When the lanthanum iron scandium selenide La₂FeScSe₆ (space group Fm3̄m) is calculated with DFT-PBEsol, the density of states within about 0.2 eV of the Fermi level is 0.569 states/eV per atom and the spin polarisation near the Fermi level is -83.36 %. We ran DFT-PBEsol on La2RhPt3Sn4 (space group P-4m2) (at 2 GPa) and found that its density of states within about 0.2 eV of the Fermi level is 0.639 states/eV per atom. We ran DFT-PBEsol on the Y-Hf-Al compound YHf₂Al₄ (space group I4/mmm) ((001) plane strained biaxially by -1.6%) and found that its density of states within about 0.2 eV of the Fermi level is 0.777 states/eV per atom, its energy relative to the unstrained cell is 6.662 meV/atom and its mean in-plane stress, positive in tension is -3.375 GPa. We ran DFT (LDA) on TlGeTe₃ (space group P3̄1m) and found that its density of states within about 0.2 eV of the Fermi level is 0.449 states/eV per atom. We ran optPBE-vdW on the zirconium iridium germanide ZrIr₃Ge₄ (space group Pm) and found that its density of states within about 0.2 eV of the Fermi level is 0.450 states/eV per atom. When the iridium palladium silver oxide IrPd₂AgO₆ (space group R3) (cell parameters taken from IrNi₂AgO₆) is calculated with r2SCAN+rVV10, the density of states within about 0.2 eV of the Fermi level is 0.488 states/eV per atom. When the Pd-Cu compound Pd₅Cu (space group P4/mmm) is calculated with SCAN, the density of states within about 0.2 eV of the Fermi level is 1.630 states/eV per atom. We ran SOGGA on the Pt-In compound Pt₂In₃ (space group P3̄m1) ([112̄0] axis strained uniaxially by -2%) and found that its density of states within about 0.2 eV of the Fermi level is 0.248 states/eV per atom. We ran r2SCAN+D3(BJ) on Nb2ZrSeTe5 (space group P3m1) (+1.2% biaxial strain in the (0001) plane) and found that its density of states within about 0.2 eV of the Fermi level is 0.634 states/eV per atom, its energy relative to the unstrained cell is 2.597 meV/atom and its mean in-plane stress, positive in tension is 1.241 GPa. When Ta3Nb2Ni (space group Cmmm) is calculated with SCAN+rVV10, the density of states within about 0.2 eV of the Fermi level is 0.894 states/eV per atom. When FeB (space group P-6m2) (+0.75% uniaxial strain along [1-100]) is calculated with HSE12s, the density of states within about 0.2 eV of the Fermi level is 0.279 states/eV per atom, the mean Fermi velocity is 5.555 10⁵ m/s, the energy relative to the unstrained cell is 0.656 meV/atom and the uniaxial stress, positive in tension is 3.579 GPa. We ran DFT-r2SCAN on the Ca-In-Sn compound CaInSn (space group P6₃/mmc) and found that its density of states within about 0.2 eV of the Fermi level is 0.342 states/eV per atom.